Simulation summary

- Si(111) with a full layer of H, one on each top Si atom, etch step (*Si)SiF3 + H(g) → *Si• + SiHF3(g) (H• breaking the last Si-Si back bond), 1.15 nm² cell: r2SCAN+rVV10 zero-point energy correction to the reaction energy, from separated reactants to separated products 0.21 eV
- bare silicon (001) wafer surface, 2×1 reconstructed, reaction SiH2Cl2(g) → SiHCl2* + H* (dissociative adsorption) at neighbouring atoms of two dimers in one row (bare Ge and bare Ge), 2.36 nm² cell: r2SCAN+rVV10 (remark: a state with two lone dangling bonds may have a lower, spin-polarized form) zero-point correction to ΔE_rxn, from the separated reactants to the product 0.01 eV